Simulation summary

Cs4K2Pd3C6 (P31m) / r2SCAN / total magnetic moment per atom 0.00 μ_B/atom
Ti₄AlGeC₂ (P6̄m2, no. 187) / r2SCAN / total magnetic moment per atom 0.00 μ_B/atom
IrTeSe (P3m1) / optB86b-vdW / total magnetic moment per atom 0.00 μ_B/atom
Li2AgB (P3m1) / r2SCAN / total magnetic moment per atom 0.00 μ_B/atom
Sr₂CaPd₂ (R3̄, no. 148) / r2SCAN / total magnetic moment per atom 0.00 μ_B/atom
TlPt₂Se₃ (P6₃mc, no. 186) / r2SCAN / total magnetic moment per atom 0.00 μ_B/atom
calcium ferrite-type NaScTiO₄ / r2SCAN / total magnetic moment per atom 0.00 μ_B/atom
NaTiTaS₄ (P2/m, no. 10) / r2SCAN / total magnetic moment per atom 0.00 μ_B/atom
Ba₂S₃ (I4₁md, no. 109) / r2SCAN / total magnetic moment per atom 0.00 μ_B/atom
La₄S₂O₄(SO₄) (C222, no. 21) / r2SCAN+D4 / total magnetic moment per atom 0.00 μ_B/atom
chalcopyrite ZnSnAs2 (I-42d) / HSE06 / total magnetic moment per atom 0.00 μ_B/atom
CsBi₂ClF₆ (C2/m, no. 12) / r2SCAN+rVV10 / total magnetic moment per atom 0.00 μ_B/atom
AuTlPo (Pmma, no. 51) / r2SCAN+rVV10 / total magnetic moment per atom 0.00 μ_B/atom
CsNa₂CuO₂ (Pnnm, no. 58) / r2SCAN / total magnetic moment per atom 0.00 μ_B/atom
Sb₂O₂BrCl (Pm, no. 6) / r2SCAN / total magnetic moment per atom 0.00 μ_B/atom
CuSiPS (Pmn2₁, no. 31) / r2SCAN / total magnetic moment per atom 0.00 μ_B/atom